## rhombohedral SrPdF6 (No. 148)
evGW0@PBEsol results
calculated energy band gap: 6.48 eV

## tetragonal Pd2AuCu (No. 123)
r2SCAN+SOC results
calculated energy band gap: 0.00 eV

## tetragonal CdCuZn2 (No. 123), in the AgCuZn2 lattice
DFT-HSE06 results
calculated energy band gap: 0.00 eV

## cubic perovskite SrSiO3
DFT-HSE06 results
calculated energy band gap: 4.85 eV

## monoclinic Bi2SeTe2 (No. 12)
PBEsol0 results
calculated energy band gap: 1.24 eV
experimental value: Bi2SeTe2 (R-3m): band gap = 0.3 eV

## WGe2 (I4/mmm), -1% uniaxial strain along [110]
DFT-r2SCAN results
calculated energy band gap: 0.00 eV

## tetragonal BeIn2SiN4 (No. 121)
DFT-r2SCAN results
calculated energy band gap: 1.75 eV

## CdPb3Ga4O10 (P1)
GW (G0W0@r2SCAN) results
calculated energy band gap: 3.73 eV

## cubic Ti3TaN (No. 221)
SCAN results
calculated energy band gap: 0.00 eV

## monoclinic PbZn4Te2Se3 (No. 8)
DFT-PBEsol results
calculated energy band gap: 1.31 eV

## NbSnS2Se2 (P-6m2), at 1.5 GPa
HSE06+D3(BJ) results
calculated energy band gap: 0.00 eV

## MoBr6 (R-3), at 8 GPa
PBEsol+DMFT results
calculated energy band gap: 0.00 eV

## rhombohedral ZrSe2 (No. 166), -0.75% equibiaxial strain in (0001)
HSEsol results
calculated energy band gap: 0.76 eV
experimental value: unstrained ZrSe2 (P-3m1): band gap = 1.2 eV

## Zr3S3Se2Te (Cm), +1.5% biaxial strain in the (001) plane, other dimensions held
DFT (LDA) results
remark: doubtful: the gap is so narrow that the bands may be crossed or inverted
calculated energy band gap: 0.11 eV

## orthorhombic Ga3AlPAs3 (No. 25), -3% equibiaxial strain in (001)
DD-r2SCANH results
calculated energy band gap: 1.77 eV

## LaFeCo2 (R-3m)
DFT-HSE06 results
calculated energy band gap: 0.00 eV

## rhombohedral Sn2TiS3Se3 (No. 146)
MS-B86bl results
calculated energy band gap: 0.26 eV

## rhombohedral Sn2O3 (No. 148)
DFT (LDA) results
calculated energy band gap: 2.40 eV

## zinc-blende BSb
DFT-HSE06 results
calculated energy band gap: 1.26 eV

## monoclinic RbKAg2Te2 (No. 12)
PBEsol+D3 results
calculated energy band gap: 0.68 eV

## orthorhombic Mg3Hf2TiIr3Ga3 (No. 44), +3.6% equibiaxial strain in (001)
DFT (LDA) results
calculated energy band gap: 0.93 eV

## tetragonal Au2HgGeTe4 (No. 121), +0.5% [100] uniaxial strain
DFT-r2SCAN results
calculated energy band gap: 0.00 eV

## trigonal K3Ta2AsO9 (No. 164)
evGW0@PBEsol results
calculated energy band gap: 4.60 eV

## tetragonal Sc4SbS4 (No. 87)
DFT-HSE06 results
calculated energy band gap: 0.00 eV